Simulation summary

- Y₂Sc₂BCl₅ [C2/m]: DFT-r2SCAN electrons per atom (filled shells, Y 4d) 1.9, band centre from the Fermi level (filled shells, Y 4d) -2.93 eV, electrons per atom (filled shells, Sc 3d) 1.7, band centre from the Fermi level (filled shells, Sc 3d) -2.79 eV, electrons per atom (filled shells, B 2p) 2.7, band centre from the Fermi level (filled shells, B 2p) -1.72 eV
- Fe₂ZrF₈ [C2/m]: r²SCAN+U volume 13 Å³/atom
- CsNa₂SbO₄ [I4̄2m]: DFT-r2SCAN field gradient Vzz (Cs) -1.88 ×10²¹ V/m², field gradient's asymmetry (Cs) 0.00, quadrupole coupling size (Cs) 0.156 MHz, highest NQR line (Cs) 0.033 MHz, field gradient Vzz (Na) 1.61 ×10²¹ V/m², field gradient's asymmetry (Na) 0.00
- EuAu₂Si₂ [I4/mmm]: DFT-r2SCAN nearest neighbours (Si–Si) 2.33 Å, nearest neighbours (Au–Si) 2.57 Å, nearest neighbours (Eu–Si) 3.29 Å
- TiRhAu₄ [Cm]: DFT-r2SCAN net moment 0.0 μB/atom
- AgScCr₂O₈·2H₂O [P1̄]: DFT-r2SCAN electrons per atom (filled shells, O 2p) 4.8, band centre from the valence band top (filled shells, O 2p) -3.53 eV, electrons per atom (filled shells, H 1s) 0.3, band centre from the valence band top (filled shells, H 1s) -8.26 eV
- C₁₉H₁₅OP [P1̄]: r²SCAN+rVV10 distance to the next valence band 0.04 eV
- Nb₆RuPd [I4/mmm]: DFT-r2SCAN mean Bader charge (Nb) 0.40 e, mean Bader charge (Ru) -1.26 e, mean Bader charge (Pd) -1.11 e
- Y₃NiIr₂Al₃ [P6̄2m]: DFT-r2SCAN reflectance (450 nm) 56 %, reflectance (550 nm) 55 %, reflectance (633 nm) 61 %, reflectance (650 nm) 61 %
- CaMgIrSn [Cmc2₁]: DFT-r2SCAN width of hyperbolic range 0.00 eV, mean interband ε2 from 800 to 2500 nm 31
- Sr₂PtRhN₂ [Pmmm]: DFT-r2SCAN mean Bader basin volume (Sr) 17.5 Å³, mean Bader basin volume (Pt) 26.1 Å³, mean Bader basin volume (Rh) 24.6 Å³, mean Bader basin volume (N) 12.9 Å³
- AcSeS [P2₁/c]: r²SCAN+rVV10 mean Bader basin volume (Ac) 23.6 Å³, mean Bader basin volume (Se) 26.3 Å³, mean Bader basin volume (S) 29.6 Å³
- Y₄Au₂In₅ [P2/m]: DFT-r2SCAN states at the Fermi level per eV per atom of its element (Y 4d) 0.80, states at the Fermi level per eV per atom of its element (Au 5d) 0.068, states at the Fermi level per eV per atom of its element (In 5s) 0.044, states at the Fermi level per eV per atom of its element (In 5p) 0.39
- Ba₂Cu₂USe₅ [C2/m]: r²SCAN+rVV10 net moment 0.2 μB/atom
- Ta₂Ga₃Al₃ [P4̄m2]: DFT-r2SCAN resistivity times mean free path along worst axis 74.4 ×10⁻¹⁶ Ω m²
- Hf3NbZn2 [P4/mmm]: DFT-r2SCAN mean Bader charge (Hf) 0.92 e, mean Bader charge (Nb) -0.62 e, mean Bader charge (Zn) -1.07 e